With the study of a defect in HSE06 (with r2SCAN's lattice and size correction), we obtain for Sn_Al in ScAlSe3 (C2/m) an ionisation energy of the Sn donor (E$_{CBM}$ − E$_D$) from HSE06 of 0.55 eV, a defect acceptor ionization energy E$_A$ − E$_V$ calculated with HSE06 of 1.46 eV and a deepest defect transition level measured from the nearer of the VBM and CBM (HSE06) of 0.55 eV.

Calculations on a substitutional Sn impurity at the Sc site in orthorhombic ScGaS$_3$ (Cmc2$_1$, no. 36) with the study of a defect in HSE06 (with r2SCAN+rVV10's lattice and size correction) yield an ionisation energy of the Sn donor (E$_{CBM}$ − E$_D$) from HSE06 of 0.93 eV, a defect acceptor ionization energy E$_A$ − E$_V$ calculated with HSE06 of 1.89 eV and a deepest defect transition level measured from the nearer of the VBM and CBM (HSE06) of 0.93 eV.